Calculations on a Cd_{In} center (next to 2 As and 2 Sb) in AlAs5Ga3In2Sb (Cm) (substituted fraction x = 1/6) with PBEsol (remark: doubtful) yield a substitution energy of 0.17 eV. Calculations on an Ag_{Si} center (site 1 of 2) in GeO8Si3 (Immm) (substituted fraction x = 1/9) with PBEsol+D3(BJ) (remark: doubtful) yield a net spin moment of the cell of 0.332 μB and a largest spin moment on one atom of 0.124 μB.